DFT results

Sc5HfLi4 (P4/mmm), on the lattice of Sc5HfCu4 / r2SCAN+rVV10 / density of states within about 0.2 eV of the Fermi level 1.171 states/eV per atom
Pd2Pb (No. 194), ε_biax = -2% in the (0001) plane / DFT-PBEsol (remark: doubtful: the average over energy may be far from the value at the Fermi level itself, and can even change the other way) / density of states within about 0.2 eV of the Fermi level 0.486 states/eV per atom
IrF4 (Fdd2) / DFT-PBEsol / density of states within about 0.2 eV of the Fermi level 0.667 states/eV per atom / spin polarisation near the Fermi level -94.59 %
La2PdCu (No. 123) / MS-PBEl / density of states within about 0.2 eV of the Fermi level 0.863 states/eV per atom / mean Fermi velocity 4.459 10⁵ m/s
KPbTa2O6 (No. 225) / HSE03 / density of states within about 0.2 eV of the Fermi level 0.202 states/eV per atom
BaNiPdP4 (No. 119), -1.5% uniaxial deformation along [100], cell otherwise fixed / HSEsol / density of states within about 0.2 eV of the Fermi level 0.230 states/eV per atom / energy relative to the unstrained cell 2.157 meV/atom / uniaxial stress, positive in tension -2.367 GPa
Co7Ag (No. 187), -1.2% strain applied along the [11-20] axis / DFT-PBEsol / density of states within about 0.2 eV of the Fermi level 0.749 states/eV per atom / spin polarisation near the Fermi level -58.78 % / largest spin moment on one atom 1.630 μB / energy relative to the unstrained cell 1.243 meV/atom / uniaxial stress, positive in tension -3.050 GPa
Ca2ZnIn2 (No. 12) / r2SCAN+SOC / density of states within about 0.2 eV of the Fermi level 0.523 states/eV per atom